Simulation summary

According to LDA, GaInAsSb [P3m1] has a volume of 27.8 Å³/atom.